According to r2SCAN meta-GGA, ScHf₂Pd₄Si₄ in Immm has a reflectance (λ = 450 nm) of 51 %, a reflectance (λ = 550 nm) of 48 %, a reflectance (λ = 633 nm) of 48 % and a reflectance (λ = 650 nm) of 49 %.

According to r2SCAN meta-GGA, NbNi₂Zn₂ in Cmmm has a reflectance (λ = 450 nm) of 52 %, a reflectance (λ = 550 nm) of 59 %, a reflectance (λ = 633 nm) of 67 % and a reflectance (λ = 650 nm) of 68 %.

According to r2SCAN meta-GGA, SrMg2RhGa in P4/mmm has a reflectance (λ = 450 nm) of 46 %, a reflectance (λ = 550 nm) of 40 %, a reflectance (λ = 633 nm) of 37 % and a reflectance (λ = 650 nm) of 37 %.

According to r2SCAN meta-GGA, Ca8RhAg2 in C2/m has a reflectance (λ = 450 nm) of 55 %, a reflectance (λ = 550 nm) of 63 %, a reflectance (λ = 633 nm) of 67 % and a reflectance (λ = 650 nm) of 68 %.

According to r2SCAN meta-GGA, Ca₄GaSi₃ in Pmm2 has a reflectance (λ = 450 nm) of 45 %, a reflectance (λ = 550 nm) of 40 %, a reflectance (λ = 633 nm) of 39 % and a reflectance (λ = 650 nm) of 39 %.

At the r2SCAN meta-GGA level, MgPtAu₂ in I-4m2 shows a reflectance (λ = 450 nm) of 53 %, a reflectance (λ = 550 nm) of 59 %, a reflectance (λ = 633 nm) of 63 % and a reflectance (λ = 650 nm) of 63 %.

According to r2SCAN meta-GGA, Ca3Rh4In4 in I-43m has a reflectance (λ = 450 nm) of 46 %, a reflectance (λ = 550 nm) of 45 %, a reflectance (λ = 633 nm) of 57 % and a reflectance (λ = 650 nm) of 59 %.

According to r2SCAN meta-GGA, Ti2Mo5 in R-3m has a reflectance (λ = 450 nm) of 59 %, a reflectance (λ = 550 nm) of 62 %, a reflectance (λ = 633 nm) of 63 % and a reflectance (λ = 650 nm) of 64 %.

According to r2SCAN meta-GGA, Y₅Ru₄Ag in P4/mmm has a reflectance (λ = 450 nm) of 38 %, a reflectance (λ = 550 nm) of 48 %, a reflectance (λ = 633 nm) of 48 % and a reflectance (λ = 650 nm) of 49 %.

According to r2SCAN meta-GGA, MgNi₆ZnN₂ in Fm-3m has a reflectance (λ = 450 nm) of 42 %, a reflectance (λ = 550 nm) of 33 %, a reflectance (λ = 633 nm) of 45 % and a reflectance (λ = 650 nm) of 46 %.

At the r2SCAN meta-GGA level, In₃Ga₈Sn in R3m shows a reflectance (λ = 450 nm) of 92 %, a reflectance (λ = 550 nm) of 92 %, a reflectance (λ = 633 nm) of 92 % and a reflectance (λ = 650 nm) of 92 %.

At the r2SCAN meta-GGA level, LaAu₂InAl in P4/nmm shows a reflectance (λ = 450 nm) of 38 %, a reflectance (λ = 550 nm) of 56 %, a reflectance (λ = 633 nm) of 56 % and a reflectance (λ = 650 nm) of 57 %.

At the r2SCAN meta-GGA level, YGaSn₂ in P4/mmm shows a reflectance (λ = 450 nm) of 70 %, a reflectance (λ = 550 nm) of 73 %, a reflectance (λ = 633 nm) of 73 % and a reflectance (λ = 650 nm) of 74 %.

At the r2SCAN meta-GGA level, FeCuSb2 in P-3m1 shows a reflectance (λ = 450 nm) of 61 %, a reflectance (λ = 550 nm) of 62 %, a reflectance (λ = 633 nm) of 65 % and a reflectance (λ = 650 nm) of 65 %.

At the r2SCAN meta-GGA level, Hf₂ZrCu in P4/mmm shows a reflectance (λ = 450 nm) of 54 %, a reflectance (λ = 550 nm) of 58 %, a reflectance (λ = 633 nm) of 59 % and a reflectance (λ = 650 nm) of 59 %.

According to r2SCAN meta-GGA, Ni₂Bi₃ in R-3c has a reflectance (λ = 450 nm) of 64 %, a reflectance (λ = 550 nm) of 61 %, a reflectance (λ = 633 nm) of 63 % and a reflectance (λ = 650 nm) of 64 %.

According to r2SCAN meta-GGA, Pd₆Bi₂P in Fm-3m has a reflectance (λ = 450 nm) of 60 %, a reflectance (λ = 550 nm) of 59 %, a reflectance (λ = 633 nm) of 59 % and a reflectance (λ = 650 nm) of 59 %.

At the r2SCAN meta-GGA level, Y₂Au₃Zn in Fmmm shows a reflectance (λ = 450 nm) of 43 %, a reflectance (λ = 550 nm) of 65 %, a reflectance (λ = 633 nm) of 65 % and a reflectance (λ = 650 nm) of 65 %.

At the r2SCAN meta-GGA level, CaMg₂Pd₄Sn in R-3m shows a reflectance (λ = 450 nm) of 42 %, a reflectance (λ = 550 nm) of 49 %, a reflectance (λ = 633 nm) of 59 % and a reflectance (λ = 650 nm) of 60 %.

At the r2SCAN meta-GGA level, RhGa in P2₁3 shows a reflectance (λ = 450 nm) of 38 %, a reflectance (λ = 550 nm) of 58 %, a reflectance (λ = 633 nm) of 60 % and a reflectance (λ = 650 nm) of 60 %.

According to r²SCAN+rVV10, CoIrTe4 in P2/m has a reflectance (λ = 450 nm) of 49 %, a reflectance (λ = 550 nm) of 52 %, a reflectance (λ = 633 nm) of 50 % and a reflectance (λ = 650 nm) of 49 %.

At the r2SCAN meta-GGA level, NbFe₄Si₂ in P4₂/mnm shows a reflectance (λ = 450 nm) of 53 %, a reflectance (λ = 550 nm) of 57 %, a reflectance (λ = 633 nm) of 55 % and a reflectance (λ = 650 nm) of 55 %.

According to r2SCAN meta-GGA, LaAu₄Ga₄ in P4₂/nmc has a reflectance (λ = 450 nm) of 63 %, a reflectance (λ = 550 nm) of 62 %, a reflectance (λ = 633 nm) of 64 % and a reflectance (λ = 650 nm) of 64 %.

At the r2SCAN meta-GGA level, NbV₂Ru in Fm-3m shows a reflectance (λ = 450 nm) of 68 %, a reflectance (λ = 550 nm) of 67 %, a reflectance (λ = 633 nm) of 66 % and a reflectance (λ = 650 nm) of 66 %.